formula, symmetry, case, functional, remark, mean outward NN displacement Δr around the defect [Å], maximum displacement of a host atom from its unrelaxed position [Å]
ScCuB, #63, "neutral Cu-site vacancy (V(Cu)), supercell size: 30 atoms", r²SCAN, -, 0.013, 0.106
In5AlAs3Sb3, #38, "neutral Al antisite on the Sb site (Al(Sb)) (6-fold site), supercell size: 24 atoms", PBEsol, -, -0.073, 0.223
Ge2STe, #9, "neutral Te-site vacancy (V(Te)), supercell size: 32 atoms", PBEsol, -, -0.275, 1.110
TiTa2Nb3Ru6, I4mm, "neutral Ti-on-Nb antisite (next to 1 Nb, 8 Ru, 1 Ta and 4 Ti), 24-atom cell", r²SCAN, -, -0.011, 0.023
MgSn2O3, #59, "neutral Mg antisite on the Sn site (Mg(Sn)), supercell size: 24 atoms", r2SCAN+D3(BJ), -, 0.115, 0.352
Hf3PtS4Te4, #10, "neutral Te-site vacancy (V(Te)) (site 2 of 2), supercell size: 24 atoms", r2SCAN+D3(BJ), -, 0.279, 0.369
Ba2CuBiO6, #139, "neutral Bi-site vacancy (V(Bi)), supercell size: 40 atoms", r²SCAN, -, 0.240, 0.515
Ni2VPO7, #8, "neutral O-site vacancy (v(O)) (site 1 of 5), supercell size: 33 atoms", r²SCAN, doubtful, 0.019, 0.765
Ca3CuRhO6, C2/c, "neutral Rh-on-Ca antisite (site 2 of 2), 44-atom cell", PBEsol, -, 0.014, 0.281
TlCr5S8, C2/m, "neutral Cr vacancy (site 2 of 3), 28-atom cell", r²SCAN, not the ground state, 0.060, 0.644
Li2PbGeSe4, #121, "neutral Ge antisite on the Li site (Ge(Li)), supercell size: 32 atoms", PBEsol, -, -0.017, 0.573
Ag5SnSe6, #12, "neutral Ag-site vacancy (V(Ag)) (site 1 of 3), supercell size: 36 atoms", r²SCAN, -, 0.086, 0.117
TaSi7C8, #8, "neutral Si-site vacancy (V(Si)) (site 6 of 7), supercell size: 32 atoms", r²SCAN, -, 0.196, 0.307
WRu6Al5, Cmmm, "neutral Al vacancy (site 3 of 3), 36-atom cell", r²SCAN, -, -0.028, 0.048
Ti4N, #65, "neutral Ti-site vacancy (V(Ti)) (14-fold site), supercell size: 30 atoms", r²SCAN, -, 0.169, 0.169
CsP2H3O6, #2, "neutral O-site vacancy (V(O)) (site 2 of 6), supercell size: 24 atoms", HSE06, -, -1.046, 1.065
HgZn5S3Te3, #156, "neutral Zn antisite on the Te site (Zn(Te)) (site 2 of 3), supercell size: 36 atoms", r²SCAN, -, -0.121, 0.195
Ba4AgZn3, #25, "neutral Ba-site vacancy (V(Ba)) (next to 7 Zn), supercell size: 32 atoms", r²SCAN, -, 0.097, 0.275
RuCo4Ni2, #107, "neutral Co-site vacancy (V(Co)) (next to 4 Co, 4 Ni and 4 Ru), supercell size: 35 atoms", r²SCAN, -, -0.024, 0.049
Hf2TiTaN, #123, "neutral Ta-site vacancy (V(Ta)), supercell size: 40 atoms", r²SCAN, -, 0.055, 0.179
Ba2GaAl, #160, "neutral Ga-site vacancy (V(Ga)), supercell size: 28 atoms", r²SCAN, -, 0.156, 0.156
Sc4BiSe3, #47, "neutral Sc antisite on the Bi site (Sc(Bi)), supercell size: 32 atoms", r²SCAN, -, -0.133, 0.593
InGa2P3, #146, "neutral P antisite on the Ga site (P(Ga)) (site 1 of 2), supercell size: 24 atoms", HSE06, -, 0.047, 0.305
Sc2IrNi3, #166, "neutral Ir-site vacancy (V(Ir)), supercell size: 24 atoms", r²SCAN, -, -0.027, 0.033
Sc2HfRu3, P-3m1, "neutral Ru vacancy (next to 4 Hf and 4 Sc), 36-atom cell", r²SCAN, -, -0.003, 0.048
Ge7Si5, #6, "neutral Ge-site vacancy (V(Ge)) (site 1 of 7), supercell size: 24 atoms", r²SCAN, -, -0.069, 0.306
BaThP2O8, #15, "neutral O-site vacancy (V(O)) (site 1 of 4), supercell size: 48 atoms", r²SCAN, -, -0.209, 0.210
Ta2VO6, C2/m, "neutral Ta vacancy, 36-atom cell", HSE06, -, 0.252, 0.835
kingstonite (Rh3S4), -, "neutral Rh-site vacancy (V(Rh)) (site 2 of 4), supercell size: 42 atoms", r²SCAN, -, -0.005, 0.079
MgPt6Bi, #123, "neutral Pt-site vacancy (V(Pt)) (next to 4 Mg and 8 Pt), supercell size: 32 atoms", r²SCAN, -, -0.049, 0.101
In2Ga3AlAs6, P2, "neutral As vacancy (next to 2 Ga and 2 In), 24-atom cell", r²SCAN, -, -0.088, 0.532
Cs4TeHI, #107, "neutral Cs-site vacancy (V(Cs)) (next to 2 H), supercell size: 35 atoms", r²SCAN, -, 0.081, 0.300